Simulation summary

[PBEsol] TaWO4 in Cmmm, oxygen-site chlorine (next to 1 Ta and 2 W), doped with 12.5% chlorine (remark: doubtful: the cells may differ in a second way, such as a distortion that only some of them made, so their differences needn't come from the stated change): lattice parameter a = 6.882 Å, lattice constant b = 7.405 Å, c-axis lattice parameter = 2.896 Å, atomic volume change ΔΩ/Ω0 = 8.336 %
[LDA] CdHgSSe in P3m1, neutral interstitial selenium, 36-site supercell: calculated ε(lowest unoccupied) − ε(highest occupied) = 0.000 eV
[PBEsol] Th2N2Se in I4/mmm, neutral thorium monovacancy, 25-site supercell (remark: doubtful: the moment doesn't fit the electron count, so bands are partly filled on this k-mesh): calculated widest band gap in the vicinity of the Fermi level = 1.603 eV, calculated ε(lowest unoccupied) − ε(highest occupied) = 0.000 eV
[Stillinger-Weber (force field)] Cd3Zn2S2Se3 in Cm: bulk modulus = 65 GPa
[PBEsol] Sc4AlGaN6 in C2/m, (010) surface, 13.8 Å thin film: electron affinity (EA) = 2.8 eV
[LDA+SOC] Ge2SbAlSe5 in P3m1: calculated band gap Eg = 0.2 eV
[HSE06@PBE] low quartz (silica), (0001) surface, 11.0 Å thin film: calculated band gap Eg = 5.5 eV; vs measured: bulk SiO2 (quartz, P3121): band gap 9.0 eV (approximate)
[HSE03] Bi2O2Se (bismuth oxyselenide) in I4/mmm: calculated widest band gap in the vicinity of the Fermi level = 0.986 eV, calculated ε(lowest unoccupied) − ε(highest occupied) = 0.986 eV
[PBEsol] Mg3Ru2 in P4132, (001) surface, 6.9 Å film: E_vac − EF = 3.9 eV
[PBEsol] CrMoO6 in P4cc: average volume per atom = 13 Å3/atom
[PBEsol] AgCuO in P4322, (100) surface, 13.2 Å film: surface formation energy = 0.8 J/m2
[PBE] Hf2Zr2Te3Se3S2, two-dimensional (2D) nanosheet: mixing energy relative to isostructural Hf2Zr2Se3S5 and Hf2Zr2Te5Se3 sheets = 0.164 meV/atom